Computed values

Within PBEsol, Ga6ZnSiN8 (space group No. 111) is found to have a volume of 11.1 Å³/atom. MgCdCu4Si2Se8 (space group Pm) was studied in HSE06, where its calculated band gap equals 1.84 eV. the lithium niobium copper oxide Li4NbCu3O8 (space group No. 12) (+4.5% (001) biaxial strain) was studied in PBEsol, where its lattice constant a equals 11.23 Å, its lattice constant b equals 5.944 Å, its lattice constant c equals 5.680 Å, its density equals 4.547 g/cm³, its mean distance to the nearest neighbour equals 2.009 Å and its shortest distance from O to its first shell of neighbours equals 1.945 Å. the cadmium zinc indium oxide CdZnIn4O8 (space group No. 216) was studied in MS2, where its mean electron effective mass equals 0.18 m_e.